1. MgCd₂STeSe [C2/c]: PET-OMat-S (machine-learned potential) (remark: doubtful: the cell and its end members may not have kept one structure) alloy formation enthalpy from the Immm parent compounds MgCd₂SSe₂ and MgCd₂STe₂ 6.026 meV per atom
2. Mg2Cd4S2Te3Se [C2]: DFT (LDA) (remark: doubtful: the cell and its end members may not have kept one structure) alloy formation enthalpy from the Immm parent compounds MgCd₂SSe₂ and MgCd₂STe₂ 7.170 meV per atom